Calculations on CdPbSSe in Cm with PET-OMat-S (machine-learned potential) yield a B$_0$ of 23 GPa.
With DFT-PBEsol, we obtain for InScNAs in P3m1 (remark: doubtful: it includes the strain energy of another functional's geometry) a ΔE$_f$ of -0.61 eV per atom.
With PBE+D3(BJ), we obtain for NbW2MoS8 in P3m1 (at 2 GPa) a (V − V$_0$)/V$_0$ of -3.253 %.
Measurements on V2O3 (R-3c) at ambient pressure find a density of 4.84 g/cm³. Calculations on V$_2$O$_3$ in R-3m (at 8 GPa) with DFT-PBEsol yield a cell length a of 6.048 Å, a lattice parameter c of 6.996 Å, a density ρ of 3.370 g/cm^3, an average nearest-neighbor distance of 1.747 Å, a minimum first-shell distance around V of 1.747 Å and a longest V–neighbour distance in the first coordination sphere of 1.747 Å.
With DFT (r2SCAN), we obtain for Hf$_4$WSi$_5$ in R-3m an average volume per atom of 18.3 Å³ per atom.
With MACE-MPA-0 (machine-learned potential), we obtain for BaSrSb$_4$O$_{12}$ in P2/m (+0.75% uniaxial strain along [100]) an E(ε) − E(0) of 0.427 meV/atom and a uniaxial stress (tension positive) of 1.168 GPa.
With r²SCANh, we obtain for Sr2TiPbO6 in I4/m a computed direct band gap of 2.758 eV.
Calculations on HfZr$_3$S$_8$ in I-42m with GFN1-xTB (tight binding) (remark: doubtful) yield a CBM effective mass of 1.95 m_0.
Calculations on ZnSb$_2$ in Pa-3 with DFT-PBE yield a density ρ of 6.712 g/cm^3, an average nearest-neighbor distance of 2.793 Å, a cell length a of 6.736 Å and a ⟨d⟩ from the Zn site to its 6 NNs of 2.793 Å.
With DFT (LDA), we obtain for MnBr$_2$ in C2/m (+1.6% biaxial strain in the (001) plane, other dimensions held) a net magnetic moment μ of 0.00 μB/atom.
In experiments on Al (Fm-3m), the C44 is 28.4 GPa (cubic, single crystal). Calculations on Al in Fm-3m with DFT-PBE yield an elastic stiffness constant C$_{44}$ of 39.81 GPa.
With rev-vdW-DF2, we obtain for Mn$_2$SeTe in P-6m2 (-1.6% biaxial strain in the (0001) plane) (remark: doubtful) a density of states within about 0.2 eV of the Fermi energy of 0.148 states/eV per atom.